Computed values

| Crystal | Space group | System | Theory | Remark | Relative energy vs. C2/m ordering [meV per atom] |
|---|---|---|---|---|---|
| Nb$_{2}$VCr$_{2}$N$_{5}$ | P1 | Cm order | MACE-MPA-0 (machine-learned potential) | - | -44.97 |
| AlTa$_{2}$HfC$_{4}$ | P1 | - | optB88-vdW | doubtful: it includes the strain energy of another functional's geometry | -4.428 |
| HgAgKS$_{2}$ | P1 | - | vdW-DF-C09 | doubtful: it includes the strain energy of another functional's geometry | 5.163 |
| Cd$_{5}$S$_{2}$Se$_{2}$Te | P1 | Cm order with 58% unlike pairs | HSE06 | doubtful: it includes the strain energy of another functional's geometry | 0.551 |
| HgPbTe$_{2}$ | C2 | - | OFR2 | doubtful: it includes the strain energy of another functional's geometry | 0.246 |
| AuCu$_{2}$Ba$_{4}$ | P1 | P1 order | optB88-vdW | doubtful: it includes the strain energy of another functional's geometry | -1.722 |
| SnLi$_{2}$I$_{4}$ | P1 | P1 order with 38% unlike pairs | r2SCAN | doubtful: it includes the strain energy of another functional's geometry | 2.066 |
| Y2SnTe4 | P-1 | P-1 order | HSE06 | - | 6.098 |
| ordered Sn$_{0.5}$Ge$_{0.5}$Se | Pmmm | - | r2SCAN | - | 24.01 |
| HgSn$_{2}$Cd$_{2}$Te$_{5}$ | P1 | - | PET-OMAD-S (machine-learned potential) | - | 0.419 |
| Ca2MgTl4Al2 | P1 | - | BEEF-vdW | doubtful: it includes the strain energy of another functional's geometry | 11.00 |
| WNbV$_{10}$ | C2/m | Immm order | HSEsol | doubtful: it includes the strain energy of another functional's geometry | -0.837 |
| ordered Sr$_{0.5}$Ca$_{0.5}$Se$_{2}$ | P4/mmm | - | BEEF-vdW | doubtful: it includes the strain energy of another functional's geometry | 5.863 |
| RuTeCl | P$\bar{1}$ | P-1 order with 54% unlike pairs | PET-MAD-S 1.6 (machine-learned potential) | doubtful: it includes the strain energy of another functional's geometry | -54.53 |
| CrZr$_{2}$HfC$_{4}$ | P1 | Cm order | MACE-MPA-0 (machine-learned potential) | - | 5.779 |
| ordered Sn$_{0.25}$Ge$_{0.75}$P | R$\bar{3}$m | - | rev-vdW-DF2 | - | 5.254 |